r2SCAN, from the optical spectrum predicts that Sc₄Mg₃Co (P4/mmm) has a Drude plasma frequency of 3.56 eV. r2SCAN, from the optical spectrum predicts that La₄Cu₃Bi₈ (P-4m2) has a Drude plasma frequency of 4.22 eV. r2SCAN, from the optical spectrum predicts that Hf4NiBi2 (I4/mcm) has a Drude plasma frequency of 2.12 eV. r2SCAN, from the optical spectrum predicts that PaMg₂Rh₃ (Cmmm) has a Drude plasma frequency of 3.22 eV. r2SCAN+rVV10, from the optical spectrum gives Ba₅In₄Bi₅ (P4nc) a Drude plasma frequency of 1.10 eV. r2SCAN, from the optical spectrum gives Sr₂Zn₅Si₃ (P4mm) a Drude plasma frequency of 4.08 eV. r2SCAN, from the optical spectrum predicts that Ta₃WTe₂S₆ (Imm2) has a Drude plasma frequency of 2.18 eV. r2SCAN, from the optical spectrum predicts that AuCu3-type LuPd₃ has a Drude plasma frequency of 4.95 eV. r2SCAN, from the optical spectrum gives Y₂Fe₂Ni₁₅ (R-3m) a Drude plasma frequency of 3.28 eV. r2SCAN+rVV10, from the optical spectrum gives MgZr₅N₆ (C2/m) a Drude plasma frequency of 5.73 eV. r2SCAN, from the optical spectrum gives ScZrOs₂ (Fm-3m) a Drude plasma frequency of 6.22 eV. PBEsol, from the optical spectrum predicts that Ti₂CN (Imma) (wavelength: 633, thickness: 10) has a Drude plasma frequency of 5.62 eV. r2SCAN, from the optical spectrum predicts that BaIrIn₄ (Pmma) has a Drude plasma frequency of 3.38 eV. r2SCAN+rVV10, from the optical spectrum gives Ti₂VMo₂ (R-3m) a Drude plasma frequency of 4.43 eV. PBEsol, from the optical spectrum predicts that ScNi (Pm-3m) (wavelength: 250, thickness: 10) has a Drude plasma frequency of 6.47 eV. r2SCAN, from the optical spectrum gives NaBa₂O (Cmme) a Drude plasma frequency of 2.41 eV. r2SCAN+rVV10, from the optical spectrum gives Pd₃Ge₄ (R-3m) a Drude plasma frequency of 6.40 eV. r2SCAN, from the optical spectrum gives Mg3Ag6Zn (P21/m) a Drude plasma frequency of 7.07 eV. r2SCAN, from the optical spectrum gives ZrNb5C5 (C2/m) a Drude plasma frequency of 3.54 eV. r2SCAN+rVV10, from the optical spectrum gives Ca3Ga11 (Immm) a Drude plasma frequency of 5.29 eV. r2SCAN, from the optical spectrum gives LiHg3 (P63/mmc) a Drude plasma frequency of 6.58 eV. r2SCAN, from the optical spectrum predicts that Nd₂RuC₄ (Ibam) has a Drude plasma frequency of 2.12 eV. r2SCAN, from the optical spectrum gives Ba₂TaO₄ (I4/mmm) a Drude plasma frequency of 3.40 eV. r2SCAN, from the optical spectrum gives Zr₃CdO (Cmcm) a Drude plasma frequency of 3.20 eV.